Task: estimate the r2SCAN+U result for CsV<sub>2</sub>F<sub>7</sub> in C2.
Answer: volume 16.5 Å³/atom